When an atomically thin sheet of AcFBrI (space group R3m, no. 160) (number of layers: 3) is calculated with HSE06+D3(BJ), the theoretical smallest direct gap is 4.410 eV and the hole mass (harmonic mean over directions) is 0.706 m_e.